{"formula": "PdNi3", "sg": "P4/mmm", "xc": "DFT (PBEsol)", "C12 [GPa]": 128.6, "C13 [GPa]": 184.7, "C33 [GPa]": 267.9, "C44 [GPa]": 130.2, "maximum site-projected spin moment [Bohr magnetons]": 0.690, "Poisson's ratio from the Hill-averaged bulk and shear moduli": 0.319}
{"formula": "Ta2AuAl (110) surface", "sg": "P4mm", "case": "6.0 Å thick", "xc": "HSEsol", "E_vac − E_F [eV]": 4.64}
{"formula": "CsCl-type PdIn", "case": "Mg-on-In substitution, site fraction 1/16", "xc": "vdW-DF2", "DOS within ~0.4 eV of E_F [states/eV per atom]": 0.402}
{"formula": "Sc3NiZn2 (010) surface", "sg": "Cmmm", "case": "20.6 Å thick", "xc": "DFT (PBEsol)", "surface energy σ [J m-2]": 1.50}
{"formula": "chalcopyrite-type ZnSnSb2", "xc": "DFT-LDA", "G_Hill [GPa]": 26.91, "E_VRH [GPa]": 68.55, "C11 [GPa]": 75.46, "C12 [GPa]": 38.78, "C13 [GPa]": 37.55, "C33 [GPa]": 75.91}
{"formula": "Ti8In (100) surface", "sg": "I4/mmm", "case": "4.4 Å thick", "xc": "hybrid DFT (HSE06)", "calculated band gap [eV]": 0.00}
{"formula": "FeRh5Ga4 (101) surface", "sg": "P4/mmm", "case": "11.7 Å thick", "xc": "DFT (r2SCAN)", "total magnetic moment per atom [μB per atom]": 0.42}
{"formula": "NiC2N2SeS", "sg": "Cm", "xc": "hybrid DFT (HSE06)", "maximum site-projected spin moment [Bohr magnetons]": 1.548}
{"formula": "cation-ordered rocksalt Li3NbO4", "xc": "hybrid DFT (HSE06)", "remark": "doubtful: it includes the strain energy of another functional's geometry", "E_f [eV per atom]": -2.55}
{"formula": "La2FeGe4", "sg": "Amm2", "xc": "MACE-MPA-0 (machine-learned potential)", "lowest q = 0 optical phonon frequency ν_opt (minus sign if imaginary) [cm^-1]": 68.12}
{"formula": "La8Ir3RhAu3", "sg": "R-3m", "xc": "BLYP", "DOS within ~0.4 eV of E_F [states/eV per atom]": 0.613}
{"formula": "HfZr2SiC4 (11-20) surface", "sg": "P3m1", "case": "6.9 Å thick", "xc": "PET-OMat-S (machine-learned potential)", "surface energy σ [J m-2]": 1.30}